Simulation summary

Formula  Space group  System  Functional  Remark  Result
NiPdZn10  No. 44  -  HSE06 hybrid DFT  -  formation energy -0.21 eV per atom
Ta5Mo (10-10)  No. 164  4.0 Å slab  HSE06 hybrid DFT  -  calculated band gap 0.00 eV
HfMnIr2  No. 225  -  r²SCAN+rVV10  -  volume 15.7 Å³ per atom
CsNbP2O8  No. 12  oxygen-site bromine (Br_O) (site 3 of 3), on 1 of 24 sublattice sites  HSE06 hybrid DFT  -  calculated widest gap near the Fermi level 2.856 eV; calculated gap between filled and empty levels 1.683 eV; net spin moment of the cell 1 μB; largest spin moment on one atom 0.535 μB
Ti2FeCoSb2 (11-20)  No. 160  4.1 Å slab  DFT (PBEsol)  -  mean distance to the nearest neighbour 2.207 Å; distance between the film's outermost nuclei 2.566 Å; shortest distance between two atoms 1.990 Å
Ca2BeN2 (100)  No. 139  7.0 Å slab  TASK  -  electron affinity 0.96 eV
AlB2N3  P63/mcm  sheet, 1 layer  r²SCAN+rVV10  -  cleavage energy 0.27 J/m²
ZrTiN  No. 12  -  r2SCAN meta-GGA  -  volume 14.4 Å³ per atom
KRhSeS  No. 12  -  SOGGA  -  hole mass (harmonic mean over directions) 1.255 m_e; shear modulus (Hill average) 33.40 GPa; Young's modulus (Hill average) 85.61 GPa; Poisson's ratio (Hill average) 0.281; longitudinal speed of sound in a polycrystal 4.673 km/s; transverse speed of sound in a polycrystal 2.577 km/s
ordered HfS0.6Se1.4  No. 156  -  r²SCAN+D3(BJ)  -  calculated widest gap near the Fermi level 0.718 eV; calculated gap between filled and empty levels 0.718 eV
Ta3Mo5  I4/mmm  (100) surface, 4.5 Å film  DFT (PBEsol)  -  surface energy 3.04 J/m²
Zn3SiGe2C3S3  P31m  -  DFT-LDA  -  formation energy -0.10 eV per atom
Ag5Cu2 (100)  No. 12  9.5 Å slab  DFT (PBEsol)  -  density of states within about 0.2 eV of the Fermi level 0.300 states/eV per atom
CaTi2Ir3  P4/mmm  neutral Ir interstitial, 54-atom cell  HISS  doubtful  density of states within about 0.4 eV of the Fermi level 0.306 states/eV per atom
TaFe2Al  No. 123  neutral aluminum vacancy (V_Al), 32 atoms per supercell, pure elements as reference  PET-OMat-S (machine-learned potential)  -  formation energy 3.93 eV
ordered Ga0.5Al0.125In0.375As0.75Sb0.25  No. 8  -  PET-MAD-S 1.6 (machine-learned potential)  -  longitudinal speed of sound in a polycrystal 4.297 km/s; transverse speed of sound in a polycrystal 2.427 km/s; elastic Debye temperature 270.0 K